DFT results

Sr3CdF8 (Pm-3m), Hg dopant on a Cd site, site fraction 1/4 by r2SCAN meta-GGA (remark: doubtful: it includes the strain energy of another functional's geometry) -> substitutional energy 2.30 eV
ordered In0.5Al0.5N (P3m1), Mg dopant on an Al site, site fraction 1/9 by DFT (PBEsol) -> substitutional energy 2.21 eV
InP (I-4m2), Pb dopant on an In site, doped at 1 in 16, biaxially strained by -0.5% in the (001) plane by rSCAN (remark: doubtful: it includes the strain energy of another functional's geometry) -> substitutional energy 1.62 eV
Cd2STe (P-4m2), P substituting for Te, 1 in 8 by PBE+D3(BJ) (remark: doubtful: it includes the strain energy of another functional's geometry) -> substitutional energy 1.28 eV
Na6S5O (P3), Sr substituting for Na (9-fold site), 1 in 18 by MACE-MPA-0+D3(BJ) (machine-learned potential) -> substitutional energy -1.86 eV
alpha-SrSi2, Pb dopant on a Si site, site fraction 1/16 by PET-OMAD-S (machine-learned potential) -> substitutional energy 0.93 eV
HfZrCN (R3m), O dopant on a C site, site fraction 1/7 by MACE-MPA-0 (machine-learned potential) -> substitutional energy -3.45 eV
HgZnS2 (P3m1), As substituting for S (site 1 of 6), 1 in 18 by DFT-LDA (remark: doubtful: it includes the strain energy of another functional's geometry) -> substitutional energy 1.70 eV
Ga2AlSb3 (I-4m2), Si dopant on a Ga site, doped at 1 in 10, biaxially strained by -1% in the (001) plane by SevenNet-0 (machine-learned potential) -> substitutional energy 0.76 eV
Co2FeSi (Fm-3m), vanadium dopant on a Fe site, site fraction 1/8 by MACE-MPA-0 (machine-learned potential) -> substitutional energy -0.24 eV
InGaAl2O6 (R3), Si substituting for In, 1 in 4 by PBE+D3 (remark: doubtful: it includes the strain energy of another functional's geometry) -> substitutional energy -0.31 eV
TaWSe2Te2 (P3m1), Br dopant on a Se site (next to 3 Ta), doped at 1 in 8, biaxially strained by +2% in the (0001) plane by MACE-MPA-0 (machine-learned potential) (remark: doubtful: it includes the strain energy of another functional's geometry) -> substitutional energy 0.12 eV
WC-type NbN (P-6m2), C substituting for N, 1 in 18 by r2SCAN meta-GGA (remark: doubtful: it includes the strain energy of another functional's geometry) -> substitutional energy 1.82 eV
hcp Al (P63/mmc), Cd substituting for Al, 1 in 48 by DFT (PBEsol) -> substitutional energy 0.69 eV
InGa2Al3As6 (Pm), Zn dopant on a Ga site (site 1 of 2), site fraction 1/4 by vdW-DF-cx (remark: doubtful: it includes the strain energy of another functional's geometry) -> substitutional energy 0.95 eV
ordered Ge1.5Si1.5N4 (P-6), C dopant on a N site (next to 3 Ge), site fraction 1/16 by DFT (PBEsol) -> substitutional energy 2.88 eV
ordered GaSe0.5S0.5 (R3m), As dopant on a S site (site 1 of 2), site fraction 1/8 by rev-vdW-DF2 -> substitutional energy 1.72 eV
spinel MgRh2O4 (Fd-3m), Au substituting for Mg, 1 in 8 by SevenNet-0 (machine-learned potential) -> substitutional energy 5.71 eV
AgMg2GaS4 (Pmn2_1), Au dopant on an Ag site, site fraction 1/4 by PET-OMAD-S (machine-learned potential) -> substitutional energy 0.60 eV
BaWO4 (C2/c), N dopant on an O site, site fraction 1/16 by DFT (PBEsol) (remark: doubtful: it relaxed to a cell whose proportions differ from the given one's by over 8%) -> substitutional energy 5.20 eV
SnSi7 (P-4m2), Ga substituting for Si (site 3 of 4), 1 in 28 by DFT (PBEsol) (remark: doubtful: it includes the strain energy of another functional's geometry) -> substitutional energy 0.50 eV
ordered Ga0.5Al0.5As (P3m1), Zn dopant on an Al site (site 3 of 3), site fraction 1/9 by r2SCAN meta-GGA -> substitutional energy 1.29 eV
Zr3VC4 (Pm-3m), Mo dopant on a vanadium site, site fraction 1/4 by DFT (PBEsol) -> substitutional energy 0.15 eV
TiO2 (P6_222), Al dopant on a Ti site, site fraction 1/9 by r2SCAN meta-GGA (remark: doubtful: it includes the strain energy of another functional's geometry) -> substitutional energy 3.42 eV